Simulation summary

| Compound | Symmetry | System | Theory | Remark | Result |
|---|---|---|---|---|---|
| N₂H₄ adsorbed on a (111) rhodium surface already carrying 1.9 acetylacetonate groups per square nanometer | - | 1.57 nm² cell, acac: acetylacetonate | RPBE//rev-vdW-DF2 | the same calculation in rev-vdW-DF2 missed its lab check on clean surfaces; the clean surface's cell may differ in width | change in adsorption energy relative to the clean surface (positive = weaker binding) -0.18 eV |
| HfO2 | Pca21 | interstitial N | G0W0@r²SCAN + r²SCAN relaxation energies | a lower state may be missing; the host's gap may be too narrow; not converged with the cell's size; not checked against measurements | E(1+/0) - E_VBM 2.48 eV; E(0/1−) - E_VBM 2.74 eV |